First-principles data

## Y2Sc5Ir3 (Cmc21, no. 36)
r2SCAN meta-GGA results
D(EF) with spin-orbit interaction: 1.02 per eV per atom
cohesive energy per atom with spin-orbit coupling (SOC): 5.49 eV atom⁻¹